Computed values

VCoNiAl (No. 216) was studied in DFT-r2SCAN, where its unscreened intraband plasma energy equals 3.28 eV, its energy of the lowest plasmon mode equals 16.85 eV, its solar absorptance α_s (opaque) equals 50 %, its fraction of daylight transmitted by a 10-nm-thick film equals 15 % and its average interband contribution to Im(ε) in the 800–2500 nm range equals 13.